{"formula": "zinc-blende GaP", "sg": "F-43m", "case": "Ru on Ga's site, charge -1, spin 1, about C3v symmetry, nucleus: Ga with 4 P at 2.37 to 2.38 Å, 3.84 Å from the atom with the most spin, mean of 3 alike", "xc": "DD-PBE0 on HSE06 geometries", "remark": "the ground state is unsure; the isotropic part lacks core polarization", "Fermi contact term for ⁶⁹Ga [MHz]": 63.7, "Ga-69 dipolar hyperfine constant A_dip (A∥ = A_iso + 2A_dip) [MHz]": 2.15}
{"formula": "wurtzite GaN", "case": "Fe_{Ga}-In_{Ga} pair, charge 0, spin 5/2, about Cs symmetry, nucleus: Ga with 4 N at 1.94 to 1.96 Å, 3.19 Å from the atom with the most spin, mean of 2 alike", "xc": "PBEsol on HSE06 geometries", "remark": "the isotropic part lacks core polarization", "Fermi contact term for ⁶⁹Ga [MHz]": 9.81, "Ga-69 dipolar hyperfine constant A_dip (A∥ = A_iso + 2A_dip) [MHz]": 1.21}
{"formula": "cubic GaAs", "case": "point defect Ta_{i}, charge +1, spin 1, about C3v symmetry, nucleus: Ga with 4 As at 2.38 to 2.55 Å and 1 Ta at 2.69 Å, 2.69 Å from the atom with the most spin, mean of 3 alike", "xc": "HSE06", "remark": "the isotropic part lacks core polarization", "Fermi contact term for ⁶⁹Ga [MHz]": -32.0, "Ga-69 dipolar hyperfine constant A_dip (A∥ = A_iso + 2A_dip) [MHz]": 4.33}
{"formula": "beta-Ga2O3", "case": "point defect Sr_{Ga}, charge +2, spin 3/2, on the Ga site with 6 O at a mean 2.00 Å, about Cs symmetry, nucleus: Ga with 4 O at 1.81 to 1.88 Å, 1.88 Å from the atom with the most spin, mean of 2 alike", "xc": "PBEsol on HSE06 geometries", "remark": "a lower, rearranged state exists; a state with opposed spins is lower; the ground state is unsure; the isotropic part lacks core polarization", "Fermi contact term for ⁶⁹Ga [MHz]": -17.4, "Ga-69 dipolar hyperfine constant A_dip (A∥ = A_iso + 2A_dip) [MHz]": 0.52}